DFT results

## ordered Hf$_{0.5}$Zr$_{0.5}$O$_{2}$ (space group #7), copper substitutional on hafnium (CuHf), N↑ − N↓ equivalent to 3 μB at q = +2 and 4 μB at q = +1, higher-lying local minimum at q = +1
DD-r²SCAN results
remark: the same atoms are lower as another defect; one charge is never the lowest (negative U); such values missed their lab check
vertical emission energy for recombination of a conduction band electron with the defect in charge state +2: 3.94 eV

## wurtzite ZnO, nitrogen interstitial defect (N$_{\mathrm{i}}$), N↑ − N↓ equivalent to 1 μB at q = +2 and 2 μB at q = +1, higher-lying local minimum at q = +2
DD-r²SCAN results
remark: one charge is never the lowest (negative U); such values missed their lab check
vertical emission energy for recombination of a conduction band electron with the defect in charge state +2: 1.57 eV
vertical excitation energy from the VBM to the defect level, initial charge state +2: 1.78 eV

## 4H-SiC, beryllium substitutional on silicon neighboring a hydrogen interstitial defect (Be$_{\mathrm{Si}}$–H$_{\mathrm{i}}$), at the k site of the Si sublattice, magnetization 1 μB (charge state 0) and 0 μB (charge state -1), metastable geometry in charge state -1
HISS results
remark: such values missed their lab check
vertical emission energy for recombination of a conduction band electron with the defect in charge state 0: 2.41 eV
vertical excitation energy from the VBM to the defect level, initial charge state 0: 1.27 eV

## baddeleyite-type HfO$_{2}$, arsenic substitutional on hafnium (AsHf), spin state with total moment 1 μB for defect charge -2 and 0 μB for defect charge -3
r²SCAN results
remark: one charge is never the lowest (negative U); the same atoms are lower as another defect; the host also self-traps holes; such energies were too low in their lab check
vertical photoluminescence energy for hole capture at charge -3: 3.13 eV

## β-Si3N4 (space group P63/m), N on Si's site, net spin 0 μB at charge -1 and 1 μB at charge -2
HISS results
remark: such values missed their lab check
vertical emission energy for recombination of a conduction band electron with the defect in charge state -1: 2.05 eV
vertical photoionization energy for electron emission from charge state -2: 4.55 eV
vertical photoluminescence energy for hole capture at charge -2: 2.07 eV
vertical excitation energy from the VBM to the defect level, initial charge state -1: 4.58 eV

## zinc-blende SiGe (space group F-43m), Sb on Si's site next to a vacancy of Ge, an ordered alloy, net spin 1 μB at charge 0 and 0 μB at charge -1
DD-r²SCAN results
remark: the same atoms are lower as another defect; may be a broken-symmetry spin state; it has rearranged away from the named sites; a lower electronic state was found; such values missed their lab check
vertical emission energy for recombination of a conduction band electron with the defect in charge state 0: 0.21 eV
vertical photoionization energy for electron emission from charge state -1: 0.77 eV
vertical photoluminescence energy for hole capture at charge -1: 0.33 eV
vertical excitation energy from the VBM to the defect level, initial charge state 0: 0.89 eV

## m-ZrO$_{2}$, rhenium substitutional on zirconium (ReZr), spin state with total moment 1 μB for defect charge +2 and 2 μB for defect charge +1
HISS results
remark: such values missed their lab check
vertical emission energy for recombination of a conduction band electron with the defect in charge state +2: 2.76 eV
vertical photoionization energy for electron emission from charge state +1: 4.92 eV

## InGaZnO$_{4}$ (space group #10), iridium substitutional on gallium (IrGa), no cation disorder, net spin moment per supercell 1 μB in charge state +1 and 2 μB in charge state 0
DD-r²SCAN results
remark: a lower electronic state was found; such values missed their lab check
vertical emission energy for recombination of a conduction band electron with the defect in charge state +1: 0.21 eV
vertical photoionization energy for electron emission from charge state 0: 2.68 eV
vertical photoluminescence energy for hole capture at charge 0: 1.40 eV
vertical excitation energy from the VBM to the defect level, initial charge state +1: 3.87 eV

## diamond cubic Si (space group #227), substitutional carbon atom neighboring a hydrogen interstitial defect (C$_{\mathrm{Si}}$–H$_{\mathrm{i}}$), spin state with total moment 0 μB for defect charge +1 and 1 μB for defect charge 0
DD-r²SCAN results
remark: such values missed their lab check
vertical emission energy for recombination of a conduction band electron with the defect in charge state +1: 0.92 eV
vertical photoionization energy for electron emission from charge state 0: 1.10 eV
vertical excitation energy from the VBM to the defect level, initial charge state +1: 0.23 eV

## alpha-GaN, silicon substitutional on gallium neighboring a nitrogen monovacancy (SiGa–VN), N↑ − N↓ equivalent to 1 μB at q = +3 and 0 μB at q = +2, higher-lying local minimum at q = +3
DD-r²SCAN results
remark: one charge is never the lowest (negative U); the pair isn't bound at some charges; such values missed their lab check
vertical emission energy for recombination of a conduction band electron with the defect in charge state +3: 2.36 eV
vertical excitation energy from the VBM to the defect level, initial charge state +3: 1.33 eV

## alpha-quartz SiO$_{2}$, beryllium substitutional on silicon (BeSi), spin state with total moment 1 μB for defect charge -1 and 0 μB for defect charge -2
DD-r²SCAN results
remark: such values missed their lab check
vertical emission energy for recombination of a conduction band electron with the defect in charge state -1: 3.44 eV
vertical photoionization energy for electron emission from charge state -2: 6.88 eV
vertical photoluminescence energy for hole capture at charge -2: 3.70 eV
vertical excitation energy from the VBM to the defect level, initial charge state -1: 7.14 eV

## wurtzite AlN, nickel substitutional on aluminum (NiAl), spin state with total moment 2 μB for defect charge -1 and 1 μB for defect charge -2
DD-r²SCAN results
remark: such values missed their lab check
vertical emission energy for recombination of a conduction band electron with the defect in charge state -1: 0.37 eV
vertical photoionization energy for electron emission from charge state -2: 1.70 eV
vertical photoluminescence energy for hole capture at charge -2: 4.95 eV
vertical excitation energy from the VBM to the defect level, initial charge state -1: 6.28 eV

## alpha-Al$_{2}$O$_{3}$, osmium substitutional on aluminum (OsAl), spin state with total moment 2 μB for defect charge +1 and 1 μB for defect charge 0
HISS results
remark: such values missed their lab check
vertical emission energy for recombination of a conduction band electron with the defect in charge state +1: 4.27 eV
vertical photoionization energy for electron emission from charge state 0: 6.48 eV
vertical photoluminescence energy for hole capture at charge 0: 2.96 eV
vertical excitation energy from the VBM to the defect level, initial charge state +1: 5.18 eV